{"compound": "MnFe3PtPd", "space_group": "Pmm2", "system": "(110) facet, thickness t = 8.5 Å", "method": "DFT (PBEsol)", "remark": "doubtful", "E_surf [J/m²]": 2.4}
{"compound": "Ta2CN", "space_group": "P3m1", "system": "(11-20) facet, thickness t = 6.5 Å", "method": "DFT (r2SCAN)", "E_surf [J/m²]": 1.6}
{"compound": "Pd5Zn2Si", "space_group": "Pbam", "system": "(100) facet, thickness t = 13.4 Å", "method": "DFT (PBEsol)", "E_surf [J/m²]": 1.6}
{"compound": "WTi2SiC4", "space_group": "P3m1", "system": "(11-20) surface, 6.5 Å film", "method": "r2SCAN+rVV10+SOC", "remark": "doubtful: it includes the strain energy of another functional's geometry", "E_surf [J/m²]": 2.2}
{"compound": "Ti2NAs", "space_group": "R3m", "system": "(11-20) facet, thickness t = 6.3 Å", "method": "DFT (LDA)", "remark": "doubtful: it includes the strain energy of another functional's geometry", "E_surf [J/m²]": 2.3}
{"compound": "RbCrSe2", "space_group": "P-3m1", "system": "(11-20) surface, 3.8 Å film", "method": "DFT (PBEsol)", "E_surf [J/m²]": 0.4}
{"compound": "gadolinium niobate (GdNbO4)", "space_group": "I41/a", "system": "(101) facet, thickness t = 14.2 Å", "method": "DFT (r2SCAN)", "E_surf [J/m²]": 1.2}
{"compound": "Mg2Ir3Sb", "space_group": "P-3m1", "system": "(10-10) facet, thickness t = 11.5 Å", "method": "rev-vdW-DF2", "remark": "doubtful: it includes the strain energy of another functional's geometry", "E_surf [J/m²]": 1.6}
{"compound": "NiCuAl", "space_group": "Cmcm", "system": "(010) surface, 5.9 Å film", "method": "N12", "remark": "doubtful: it includes the strain energy of another functional's geometry", "E_surf [J/m²]": 2.1}
{"compound": "PdAgZn2", "space_group": "Fm-3m", "system": "(110) facet, thickness t = 4.3 Å", "method": "r2SCAN+D3(BJ)", "E_surf [J/m²]": 1.4}
{"compound": "Ni4Cu3", "space_group": "I4/mmm", "system": "(100) facet, thickness t = 6.2 Å", "method": "EAM (force field)", "E_surf [J/m²]": 2.9}
{"compound": "TlMnAsI6", "space_group": "P312", "system": "(11-20) surface, 14.6 Å film", "method": "GAM", "remark": "doubtful: it includes the strain energy of another functional's geometry", "E_surf [J/m²]": 0.0}
{"compound": "SrPtSb", "space_group": "P-6m2", "system": "(11-20) facet, thickness t = 4.5 Å", "method": "r2SCAN+SOC", "remark": "doubtful: it includes the strain energy of another functional's geometry", "E_surf [J/m²]": 0.7}
{"compound": "Zr3Au3Cu2", "space_group": "P-62m", "system": "(10-10) facet, thickness t = 11.9 Å", "method": "SOGGA", "remark": "doubtful: it includes the strain energy of another functional's geometry", "E_surf [J/m²]": 1.9}
{"compound": "Hf2NbVN4", "space_group": "Cm", "system": "(010) surface, 6.2 Å film", "method": "PET-OMat-S (machine-learned potential)", "E_surf [J/m²]": 2.3}
{"compound": "CoNi5", "space_group": "P4/mmm", "system": "(101) facet, thickness t = 11.9 Å", "method": "EAM (force field)", "E_surf [J/m²]": 2.1}
{"compound": "CaLaNiCu", "space_group": "Amm2", "system": "(010) facet, thickness t = 5.9 Å", "method": "hybrid DFT (HSE06)", "remark": "doubtful: it includes the strain energy of another functional's geometry", "E_surf [J/m²]": 0.9}
{"compound": "Hf6Zr2N", "space_group": "Fm-3m", "system": "(111) surface, 20.6 Å film", "method": "hybrid DFT (HSE06)", "remark": "doubtful: it includes the strain energy of another functional's geometry", "E_surf [J/m²]": 1.9}
{"compound": "MgLaCu2Ga2", "space_group": "P-3m1", "system": "(11-20) facet, thickness t = 8.5 Å", "method": "DFT (LDA)", "remark": "doubtful: it includes the strain energy of another functional's geometry", "E_surf [J/m²]": 1.3}
{"compound": "MoIr5", "space_group": "C2/m", "system": "(010) surface, 3.8 Å film", "method": "DFT (r2SCAN)", "E_surf [J/m²]": 3.2}
{"compound": "HfTa2Ge2", "space_group": "P4/mbm", "system": "(100) facet, thickness t = 10.4 Å", "method": "DFT (r2SCAN)", "E_surf [J/m²]": 2.4}
{"compound": "SrTl", "space_group": "Pm-3m", "system": "(110) facet, thickness t = 14.2 Å", "method": "PET-OMat-S (machine-learned potential)", "E_surf [J/m²]": 0.4}
{"compound": "LaYAg2", "space_group": "Fm-3m", "system": "(110) facet, thickness t = 5.2 Å", "method": "DFT (r2SCAN)", "E_surf [J/m²]": 0.9}
{"compound": "Ag5Al", "space_group": "P-3m1", "system": "(11-20) surface, 8.7 Å film", "method": "r2SCAN+SOC", "remark": "doubtful: it includes the strain energy of another functional's geometry", "E_surf [J/m²]": 1.1}